freestanding Hf₀.₅Zr₀.₅O₂ membrane with (011) faces and 8 cation layers, derived from the polar oIII polymorph (Pca2_1), polar axis c, Hf and Zr in alternate planes, at +1.5% biaxial strain, with 1 × (OH⁻ added on the positive face and H⁺ added on the negative face) per 39 Å² cell by r²SCAN+rVV10 (remark: not checked against measurements; the bare film is only metastable) → energy change from the bare film (per pair of charges put on the faces, taking up H2O, negative if favorable) -3.333 eV
amorphous ternary oxide containing indium and gallium in a mole ratio of 1 to 5, In atom (neighbours O at 2.10, 2.15, 2.18, 2.18, 2.21 and 2.42 Å; nearest metal Ga at 2.98 Å; 3.75 Å from the defect) at an O vacancy holding one H (charge 0; as H on metal; the missing O was bonded to 3 Ga; nearest metals Ga at 2.1 Å, Ga at 2.3 Å, Ga at 2.5 Å, Ga at 3.2 Å and In at 3.4 Å) by r2SCAN (remark: not checked against measurements; a learned potential made the glass; this method's Ga and In couplings were 30 to 70% too small in two measured radicals; the isotropic part lacks core polarization; this form is never the stable one in HSE06) → isotropic ¹¹⁵In hyperfine coupling 75.1 MHz, principal ¹¹⁵In hyperfine value (smallest in size) 74.2 MHz, principal ¹¹⁵In hyperfine value (middle in size) 74.7 MHz, principal ¹¹⁵In hyperfine value (largest in size) 76.4 MHz
breakdown of CF₃C(O)CCO already adsorbed on rhodium (100) into CC(CF₃)O* and CO* by harmonic transition-state theory on RPBE//rev-vdW-DF2 → log10 of the forward rate constant in s⁻¹ (200 °C) 7.9, log10 of the forward rate constant in s⁻¹ (300 °C) 8.9, log10 of the forward rate constant in s⁻¹ (400 °C) 9.5, log10 of the backward rate constant in s⁻¹ (300 °C, per site at unit coverages) -0.9
reaction Ni(CH2CHCH2)(Cp)* → Ni(Cp)* + CH2CHCH2* on Si-terminated NiSi2(111) precovered with 5.2 CH2CHCH2 per nm², 1.15 nm² cell by r²SCAN+rVV10//rev-vdW-DF2 (remark: the same calculation in rev-vdW-DF2 missed its lab check on clean surfaces' barriers; the barrier may be too high, as the path starts above the reactants' lowest state; counts from the reactant's rearranged layer; the top may be too high, as its layer is in a higher form than the reactant's; the search may have missed a lower arrangement of the layer; the path may rise further; a lower path may have been missed; only an estimate, as no saddle converged) → energy of the transition state relative to the gas-phase reactant 3.24 eV
ordered GeSe₀.₇₅S₀.₂₅ (space group P1̄, #2), bromine replacing selenium, an ordered alloy, on the 2i site with 3 Ge neighbours at a mean 2.56 Å, in the growth that favours it most, with chemical potentials relative to the elements of -1.08 eV for Br and -0.48 eV for Se by r²SCAN+rVV10 with HSE06 band edges (remark: not checked against measurements) → formation energy with Fermi level at valence band top (charge +1) 0.25 eV, formation energy with Fermi level at valence band top (charge -1) 2.91 eV, formation energy with Fermi level in mid gap 0.98 eV
B on Zr's site in amorphous Ru50Zr50, mean over sites by RPBE on r²SCAN geometries (remark: not checked against measurements; a learned potential made the glass; some hops differ from the host atom's; only 1 site gave a value; sites were chosen for an easy hop of the host's atom) → binding energy to a neighbouring Zr vacancy (positive if they attract) -0.36 eV
monoclinic ZrO₂ (space group P2₁/c, #14), vacancy–hafnium complex (V_{O}–Hf_{Zr}), charge +2, on the O site with 3 Zr at 2.05 to 2.16 Å, atom: Zr with 6 O at 2.04 to 2.22 Å, 2.3 Å from the defect by HSE06 ΔSCF on r²SCAN geometries (remark: such values missed their lab check, which had only other elements) → core-level Zr 3d binding-energy shift (relative to the perfect crystal) 0.51 eV
the reaction Ir(C2H4)2(Cp)* + O* → Ir(cyclo[CCHCHCHCH])(C2H4)2* + OH* on Ir(100) by RPBE//rev-vdW-DF2 (remark: this method puts whole depositions too far uphill; an adsorbate's ring lies on the surface, and has nearly left its metal) → reaction energy (each species adsorbed separately) -2.63 eV